Computed values

crystal & symmetry & theory & ΔH$_f$ [eV per atom] \\
\hline
AlInO$_3$ & #161 & PBEsol & -2.4 \\